According to r2SCAN meta-GGA, He trapped at a vacancy of Ti in TiSi2 (Cmcm) (He next to 10 Si) has a vibrational energy ħω of He in the fixed host (lowest of three modes) of 64 meV, a vibrational energy ħω of He in the fixed host (middle of three modes) of 65 meV and a vibrational energy ħω of He in the fixed host (highest of three modes) of 67 meV.
At the RPBE//rev-vdW-DF2 level, the Rh(C2H4)2(acac) adsorbate on Rh(211) in the presence of 7.9 pre-adsorbed O atoms per nm² (1.78 nm² cell, acac: acetylacetonate) (remark: the same calculation in rev-vdW-DF2 missed its lab check on clean surfaces; the surface itself rearranges; it binds differently on the clean surface) shows a change in adsorption energy from the clean surface (positive if weaker) of 0.37 eV.
At the r2SCAN+rVV10 on rev-vdW-DF2 geometries level, an ordered monolayer of the amine C4H11N (R-NH2 → RNH2*, R = butyl) on bare m-ZrO2(001) surface (2.48 molecules per square nanometre, with 2 in the computational cell) (remark: not checked against measurements; the surface may rebuild to a lower form; includes a rearrangement of the surface) shows a reaction energy per molecule (from the uncoated surface and the gas, negative if favourable) of -2.01 eV.
According to r2SCAN meta-GGA, migration of the Mn interstitial in rutile SnO2 (P4_2/mnm) (path: the lowest for long-range travel along one line, charge +2) (remark: the supercell may bias an open shell's anisotropy; not checked against measurements) has a lowest principal value of the saddle's elastic dipole less the ground state's orientation average (positive if it expands the crystal) of -0.8 eV, a middle principal value of the saddle's elastic dipole less the ground state's orientation average (positive if it expands the crystal) of -0.4 eV and a highest principal value of the saddle's elastic dipole less the ground state's orientation average (positive if it expands the crystal) of -0.4 eV.
At the DD-r2SCAN level, Be on Ga's site next to a vacancy of As in zinc-blende GaAs (F-43m) (net spin 1 μB at charge +1 and 0 μB at charge 0, in a metastable form at charge +1 and 0) (remark: one charge is never the lowest (negative U)) shows a transition level above valence band (+1/0) of 0.14 eV and a transition level below conduction band (+1/0) of 1.21 eV.
According to DD-r2SCAN, the complex formed by N incorporated on the O sublattice and Ta incorporated on the Hf sublattice (NO–TaHf) in ferroelectric orthorhombic HfO2 (ground-state structure at each charge state q) (remark: the supercell may bias an open shell's anisotropy; not checked against measurements) has a slope of the formation energy with tensile biaxial strain in the (001) plane (charge -1, Fermi level at the valence band top) of -16 meV/% and a slope of the formation energy with tensile strain under uniaxial stress along [100] (charge -1, Fermi level at the valence band top) of 27 meV/%.
According to r2SCAN with semicore states, an In atom (bonded to 6 O at 2.05 to 2.49 Å) in amorphous oxide of In and Ga in the atomic ratio 3:1 (quenched sample no. 7, free of defects) (remark: such values missed their lab check, which had only other elements; a learned potential made the glass) has a quadrupole coupling C_Q of ¹¹⁵In of -216 MHz.
At the r2SCAN+rVV10 on rescaled rev-vdW-DF2 geometries level, Pd_Cu in CuAl2(001) (θ phase, Al-terminated, site depth 3.5 Å) (remark: the same calculation in rev-vdW-DF2 missed its lab check on pure metals) shows a substitution energy (Pd taken from solid Pd, Cu returned to solid Cu) of -1.18 eV.
According to r2SCAN+rVV10, the etch step (*Si)(*SiH)SiF2 + F2(g) → (*SiH)SiF3 + *SiF (F2 breaking the Si-Si back bond; once the site has reacted with 1 HF) on H-terminated Si(110) (one H per surface Si atom) (1.25 nm² surface cell) has a length of the new Si-F bond in the product (shorter of two) of 1.58 Å and a length of the new Si-F bond in the product (longer of two) of 1.63 Å.
At the HISS level, In_Hf defect near the interface between amorphous HfO2 and the amorphous InGa3Zn2O8 beneath it (depth 0.6 Å in a-HfO2 from interface 2, CN(O) = 6, E_F at the a-InGa3Zn2O8 VBM, chemical potentials from tetragonal In and hcp Hf) (remark: one site in one model; includes a wider rearrangement of the stack; not converged with the cell's size; a hybrid's energy for a metal is a doubtful reference; not checked against measurements) shows a formation energy (charge +1) of 5.03 eV.
According to TASK on r2SCAN geometries, Si-substituted cubic SrTiO3 (Pm-3m) ([Si] = 2.1×10²¹ cm⁻³, 12.5% of Ti sites) (periodic dopants in the neutral charge state, lattice vectors of the r2SCAN-relaxed undoped host, spin-orbit effects omitted) (remark: not checked against measurements) has a number of free carriers per dopant in the host's bands of 0.00.
At the DFT-LDA level, a parallel bilayer of CdI2-type ZnBr2 on SnSe2 in AbC BcA stacking (stacking listed bottom to top, anions in uppercase, layers strained to a common in-plane lattice constant) (remark: not checked against measurements) shows an energy relative to AbC AbC stacking of 11.29 meV per unit cell, an interlayer spacing between the facing atomic planes of 3.120 Å, an electrostatic potential step (vacuum above minus below) of 118.0 mV, an interlayer shear mode of rigid layers of 12.6 cm-1 and an interlayer breathing mode of rigid layers of 26.9 cm-1.
At the HSE06-D3(BJ)//r2SCAN+rVV10 level, the etch step *GaF + HF(g) → *GaF-F + H (on 1 N) (HF splitting its H-F bond) on F/H-terminated GaN(10-10) (one F per surface Ga, one H per surface N) (0.99 nm² surface cell) (remark: not checked against measurements) shows an adsorption energy before reaction (negative if bound) of -0.54 eV and a reaction energy (from the separated reactants to the product) of 0.42 eV.
According to r2SCAN meta-GGA, the complex formed by Li incorporated on the Zn sublattice and N incorporated on the O sublattice (LiZn–NO) in InGaZnO4 (P2/m) (ordered-cation cell, O site, neighbours 2 Ga + 2 Zn, d_avg = 2.03 Å, M = 0 μB (q = 0), M = 1 μB (q = -1), metastable at q = 0) (remark: one charge is never the lowest (negative U); a lower electronic state was found; one charge would lose its carrier to a band; such barriers missed their lab check, and real ones can be far lower) has a classical capture barrier from the configuration-coordinate curves (electron capture at charge 0) of 0.93 eV, a Marcus capture barrier (electron capture at charge 0) of 1.54 eV, a classical capture barrier from the configuration-coordinate curves (hole capture at charge -1) of 0.29 eV and a Marcus capture barrier (hole capture at charge -1) of 0.28 eV.
According to DFT (PBEsol), Ni3Si (Pm-3m) (ordered fcc (L1_2), tensile axis ∥ [100], σ_ij = 0 except for the axial component) (remark: past the first instability in r2SCAN) has a true tensile stress (at 35% tensile strain) of 42.6 GPa and a true tensile stress (at 37.5% tensile strain) of 41.8 GPa.
According to HSE06 hybrid DFT, Ca on Al's site next to Hf on Al's site in wurtzite AlN (P63mc) (charge -1, spin 1/2, about C1 symmetry, nucleus: Al with 4 N at 1.87 to 1.90 Å, 5.33 Å from the atom with the most spin) (remark: the isotropic part lacks core polarization) has an isotropic ²⁷Al hyperfine coupling a of 30.3 MHz and an axial ²⁷Al hyperfine coupling b (A∥ = a + 2b) of 1.23 MHz.
According to r2SCAN on r2SCAN+rVV10 geometries, a free-standing (101) film of 6 cation layers cut from tetragonal (P42/nmc) HfO2 (indexed on a 3.6 × 3.6 × 5.2 Å cell, with 2 H2O taken up on each face, doped with 1 Si for Hf per 45 Å² cell, dopants in the second cation layer at the face with the lower vacuum level before doping) (remark: not checked against measurements; sensitive to the arrangement of H) has a change on doping in the vacuum-level step (face with the higher vacuum level before doping minus face with the lower vacuum level before doping) of 0.72 eV.
At the RPBE level, a lone Nb ad-atom on Fe(100) (remark: functionals disagree on its spin) shows a distance to the nearest Fe atom (at its lowest site) of 2.45 Å, a height above the clean surface's outermost atom (at its lowest site) of 1.43 Å, a Bader charge (at its lowest site) of 0.35 e and a magnitude of its Hirshfeld spin moment (at its lowest site) of 1.49 μB.
At the r2SCAN+rVV10 level, a Cl atom (bonded to Zr; one of 4 alike) of intact adsorbed ZrCl4 on am-SiO2 with a surface F concentration of 4.1 at./nm² (coverage 0.69 × 10¹⁴ cm⁻²) (remark: one small patch, and a learned potential made the glass; the surface is metastable, as it has a lower form) shows a bond length Cl-Zr of 2.32 Å and a height above the adsorbate-free surface's top heavy atom of 0.9 Å.
According to DFT (PBEsol), tetragonal (P42/nmc) ZrO2 with Ga on 12.5% of the cation sites and compensating vacancies on 3.12% of the O sites (clamped to the polar phase's (111) plane at 0% biaxial strain, in its own lowest orientation, one quasi-random Zr28Ga4O62 cell) (remark: not checked against measurements; the tetragonal cell is distorted, and is tetragonal only on average) has a mean optical permittivity of 5.37.
At the RPBE level, a single In adatom on Ni(100) (remark: the same calculation in r2SCAN+rVV10 missed its lab check on barriers) shows a hopping diffusion barrier in the easiest direction of 0.214 eV.
At the r2SCAN+rVV10 level, a gain peak (mostly the umbrella of CH3 bonded to Si) in the infrared difference spectrum (after less before, reacting groups only, field normal to the surface, 20 cm-1 line width) of the step SiMe3* → SiMe2* + Me* (earlier: SiMe3(NMe2) dissociates at its bond to NMe2) on clean Ir(111) surface (cell area 1.0 nm²) (remark: such values missed their lab check in r2SCAN+rVV10; the product may have lower forms) shows a harmonic wavenumber of 1244 cm-1.
According to DD-PBE0 on HSE06 geometries, Bi on Y's site in cubic Y2O3 (Ia-3) (charge +1, spin 1/2, on the Y site with 6 O at a mean 2.28 Å, about S6 symmetry, nucleus: Y with 6 O at 2.22 to 2.37 Å, 3.55 Å from the atom with the most spin, mean of 6 alike) (remark: this charge is never the stable one; the isotropic part lacks core polarization) has an isotropic ⁸⁹Y hyperfine coupling a of 0.63 MHz and an axial ⁸⁹Y hyperfine coupling b (A∥ = a + 2b) of -0.10 MHz.
At the r2SCAN meta-GGA level, interstitial Au in Ta4N3 (I4/mmm) (vacancy-ordered rock-salt structure) (remark: not checked against measurements; the ideal crystal is unstable in this method) shows a solution energy (against bulk Au) of 6.21 eV.